First-principles data

Within HSE06 ΔSCF on r2SCAN geometries, a Cl-for-P substitution in 3C-gallium phosphide (charge 0, atom: Ga with 3 P at 2.37 to 2.65 Å, 1 Ga at 2.71 Å and 1 Cl at 2.90 Å, 2.9 Å from the defect) (remark: such values missed their lab check, which had only other elements; one k-point can split like atoms by about 0.3 eV) is found to have a Ga 2p XPS chemical shift relative to the defect-free host of -0.31 eV.

Within r2SCAN ΔSCF, a Ga atom (with a share of the trapped electrons; neighbours O at 1.96, 1.96 and 1.96 Å; nearest metal In at 2.67 Å; 1.53 Å from the defect) at an O vacancy with one H 2.0 Å away (charge -1; as H on metal; the missing O was bonded to 1 In and 2 Ga; the metals nearest to the vacant site are Ga at 1.5 Å, In at 1.6 Å, Ga at 2.3 Å, Ga at 3.3 Å and Zn at 3.6 Å) in a-In–Ga–Zn–O with cation ratio In:Ga:Zn = 1:4:1 (remark: not checked against measurements; a learned potential made the glass; metals trap two of the electrons, and in HSE06 such forms are almost never as stable as charge +1; without the cell's charged background, about 0.2 eV higher per unit of positive charge) is found to have a Ga 2p core-level shift (CLS) from the mean Ga binding energy in the pristine film of 0.17 eV.

A Ga atom (with a share of the trapped electrons; neighbours O at 1.85, 1.85 and 1.90 Å; nearest metal Zn at 2.53 Å; 2.56 Å from the defect) at interstitial H (charge -1; as a hydroxyl; nearest metals Zn at 2.3 Å, Zn at 2.4 Å, Zn at 2.6 Å, Ga at 2.6 Å and Zn at 2.6 Å) in amorphous Ga-Zn oxide (Ga:Zn = 1:5) was studied in r2SCAN ΔSCF (remark: not checked against measurements; a learned potential made the glass; metals trap two of the electrons, and in HSE06 such forms are almost never as stable as charge +1; includes a lasting rearrangement of the glass; without the cell's charged background, about 0.2 eV higher per unit of positive charge), where its Ga 2p core-level shift (CLS) from the mean Ga binding energy in the pristine film equals -0.20 eV.

A Ga atom (bonded to 3 N at 1.87 to 1.89 Å; 3.2 Å from the defect's centre; 1.1 Å into the GaN from the interface at the Ga face (0001) of GaN) at an O vacancy with added H (charge +1; 0.9 Å into the amorphous SiO2 from the interface at the Ga face (0001) of GaN) in a stack of SiO2/GaN (polar faces) was studied in PBEsol ΔSCF on HSE06 geometries (remark: atoms' shifts narrowly missed their lab check; one small model of the interface), where its Ga 2p CLS vs. the mean BE in the defect-free GaN interior equals 1.32 eV, its Ga 2p initial-state shift with respect to the average binding energy in the interior of the GaN without the defect equals 1.30 eV and its Ga 2p core-level shift due to final-state screening, measured from the interior average of the GaN with the defect absent equals 0.02 eV.

The Be-vacancy pair (Be_{Ga}–V_{N}) in hexagonal gallium nitride (charge 0, atom: Ga with 3 N at 1.96 Å, 1.9 Å from the defect) was studied in r2SCAN ΔSCF (remark: such values missed their lab check, which had only other elements), where its Ga 2p XPS chemical shift relative to the defect-free host equals 0.12 eV, its initial-state term of ΔEB(Ga 2p) (defective minus perfect crystal) equals 0.47 eV and its final-state contribution to the Ga 2p core-level shift relative to the perfect crystal equals -0.35 eV.

Within LAK ΔSCF on r2SCAN geometries, a Ga atom (neighbours O at 1.83, 1.83, 1.85 and 1.89 Å; nearest metal Ga at 2.85 Å; 3.35 Å from the defect) at interstitial H (charge +1; as a hydroxyl; nearest metals Zn at 2.4 Å, Ga at 2.5 Å, Ga at 2.8 Å, Ga at 2.8 Å and Ga at 2.9 Å) in amorphous Ga-Zn oxide (Ga:Zn = 2:1) (remark: not checked against measurements; a learned potential made the glass; includes a lasting rearrangement of the glass; without the cell's charged background, about 0.2 eV higher per unit of positive charge) is found to have a Ga 2p core-level shift (CLS) from the mean Ga binding energy in the pristine film of 0.30 eV.

A Ga atom (neighbours O at 1.90, 1.90, 1.90 and 1.95 Å; H at 1.72 Å; nearest metal Ga at 2.98 Å; 1.72 Å from the defect) at interstitial H (charge -1; as H on metal; nearest metals Ga at 1.7 Å, In at 1.9 Å, In at 2.9 Å, In at 3.2 Å and Ga at 3.6 Å) in a-InGaO (In:Ga = 2:1) was studied in r2SCAN ΔSCF (remark: not checked against measurements; a learned potential made the glass; usually not the lowest form at this charge; without the cell's charged background, about 0.2 eV higher per unit of positive charge), where its Ga 2p core-level shift (CLS) from the mean Ga binding energy in the pristine film equals -0.06 eV.

A Ga atom (bonded to 3 N at 1.86 to 1.87 Å; 2.4 Å from the defect's centre; 6.0 Å into the GaN from the interface at the Ga face (0001) of GaN) at an N vacancy (charge +3; 6.2 Å into the GaN from the interface at the N face (000-1) of GaN) in a stack of pseudomorphic Al0.25Ga0.75N on GaN(0001) was studied in PBEsol ΔSCF on HSE06 geometries (remark: atoms' shifts narrowly missed their lab check; one small model of the interface; the alloy is an ordered stand-in; a final state kept from drawing electrons into an empty level), where its Ga 2p CLS vs. the mean BE in the defect-free GaN interior equals 1.70 eV, its Ga 2p initial-state shift with respect to the average binding energy in the interior of the GaN without the defect equals 1.94 eV and its Ga 2p core-level shift due to final-state screening, measured from the interior average of the GaN with the defect absent equals -0.24 eV.

A Ga atom (neighbours O at 1.77, 1.85, 1.89 and 1.94 Å; nearest metal Ga at 2.79 Å; 2.57 Å from the defect) at an O vacancy (charge +2; the missing O was bonded to 3 Ga; nearest metals Ga at 1.6 Å, Ga at 2.2 Å, Ga at 2.6 Å, Ga at 3.3 Å and Ga at 3.4 Å) in a-GaZnO (Ga:Zn = 5:1) was studied in LAK ΔSCF on r2SCAN geometries (remark: not checked against measurements; a learned potential made the glass; includes a lasting rearrangement of the glass; without the cell's charged background, about 0.2 eV higher per unit of positive charge), where its Ga 2p core-level shift (CLS) from the mean Ga binding energy in the pristine film equals 0.36 eV.

A Ga atom (with a share of the trapped electrons; neighbours O at 1.87, 1.99 and 2.07 Å; nearest metal In at 2.62 Å; 1.78 Å from the defect) at an O vacancy holding one H (charge -1; as H on metal; the missing O was bonded to 2 In and 1 Ga; nearest metals In at 1.6 Å, Ga at 1.8 Å, In at 2.5 Å, Ga at 3.1 Å and Ga at 3.3 Å) in a-InGaO (In:Ga = 1:2) was studied in LAK ΔSCF on r2SCAN geometries (remark: not checked against measurements; a learned potential made the glass; metals trap two of the electrons, and in HSE06 such forms are almost never as stable as charge +1; without the cell's charged background, about 0.2 eV higher per unit of positive charge), where its Ga 2p core-level shift (CLS) from the mean Ga binding energy in the pristine film equals -0.29 eV.

A Ga atom (with a share of the trapped electrons; neighbours O at 1.90, 1.90 and 1.94 Å; nearest metal Ga at 2.65 Å; 1.55 Å from the defect) at an O vacancy (charge 0; the missing O was bonded to 3 Ga; nearest metals Ga at 1.5 Å, Ga at 1.6 Å, Ga at 2.1 Å, Ga at 3.3 Å and Ga at 3.4 Å) in a-InGaO (In:Ga = 1:5) was studied in r2SCAN ΔSCF (remark: not checked against measurements; a learned potential made the glass), where its Ga 2p core-level shift (CLS) from the mean Ga binding energy in the pristine film equals -0.18 eV.

Within r2SCAN ΔSCF, a random atom in a-In–Ga–Zn–O with cation ratio In:Ga:Zn = 2:1:3 (free of defects) (remark: not checked against measurements; a learned potential made the glass) is found to have a mean Ga 2p binding energy of 14 sites minus that of all Ga atoms in the defect-free film of 0.02 eV, an Eb(Ga 2p, lowest of 14 sites) − Eb(Ga 2p, defect-free film mean) of -0.30 eV, a maximum ΔEB(Ga 2p) over 14 sites, referenced to the mean for Ga in the defect-free film of 0.33 eV, a 1-sigma scatter of the gallium 2p core-electron binding energy shift (ΔCEBE) across 14 sites of 0.20 eV, an average Ga 2p chemical shift for gallium bonded to 4 O (9 sites, relative to the mean gallium binding energy in the defect-free film) of 0.09 eV and an average Ga 2p chemical shift for gallium bonded to 5 O (5 sites, relative to the mean gallium binding energy in the defect-free film) of -0.09 eV.

A Ga atom (with a share of the trapped electrons; neighbours O at 1.85 and 1.87 Å; H at 1.68 Å; nearest metal In at 2.62 Å; 1.59 Å from the defect) at an O vacancy with one H 2.7 Å away (charge -1; as H on metal; the missing O was bonded to 1 In, 1 Ga and 1 Zn; the metals nearest to the vacant site are In at 1.3 Å, Ga at 1.6 Å, Zn at 2.7 Å, In at 3.1 Å and Ga at 3.4 Å) in InGaZnO4 (amorphous, quench rate = 270 K/ps) was studied in r2SCAN ΔSCF (remark: not checked against measurements; a learned potential made the glass; metals trap two of the electrons, and in HSE06 such forms are almost never as stable as charge +1; without the cell's charged background, about 0.2 eV higher per unit of positive charge), where its Ga 2p core-level shift (CLS) from the mean Ga binding energy in the pristine film equals -0.25 eV.

A Ga atom (bonded to 4 O at 1.84 to 1.87 Å; 2.4 Å from the defect's centre; 2.3 Å into the amorphous InGa3Zn2O8 from the interface) at an O vacancy with added H (charge +3; 4.2 Å into the amorphous InGa3Zn2O8 from the interface) in a stack of amorphous HfO2 on amorphous InGa3Zn2O8 was studied in PBEsol ΔSCF on HSE06 geometries (remark: atoms' shifts narrowly missed their lab check; one small model of the interface; includes a wider rearrangement of the stack; atoms move off their sites; the passivant doesn't stay bonded at the defect), where its Ga 2p core-level shift (CLS) referenced to the same atom in the defect-free cell equals 0.94 eV, its initial-state component of the Ga 2p CLS vs. the same atom in the defect-free cell equals 0.94 eV and its final-state term of ΔEB(Ga 2p) relative to the same atom in the defect-free model equals 0.00 eV.

Within LAK ΔSCF on r2SCAN geometries, a Ga atom (neighbours O at 1.81, 1.87, 1.87, 2.01 and 2.20 Å; nearest metal Zn at 2.82 Å) in a-In–Ga–Zn–O with cation ratio In:Ga:Zn = 5:1:3 (no defects, quench #6) (remark: not checked against measurements; a learned potential made the glass) is found to have a Ga 2p core-level shift (CLS) from the mean Ga binding energy in the pristine film of -0.13 eV.

A Ga atom (with a share of the trapped electrons; neighbours O at 1.85, 1.89 and 1.96 Å; nearest metal In at 2.63 Å; 1.43 Å from the defect) at an O vacancy (charge 0; the missing O was bonded to 1 In and 2 Ga; nearest metals Ga at 1.4 Å, In at 1.9 Å, Ga at 2.2 Å, In at 3.6 Å and Ga at 3.7 Å) in a-InGaO (In:Ga = 1:1) was studied in LAK ΔSCF on r2SCAN geometries (remark: not checked against measurements; a learned potential made the glass), where its Ga 2p core-level shift (CLS) from the mean Ga binding energy in the pristine film equals -0.38 eV.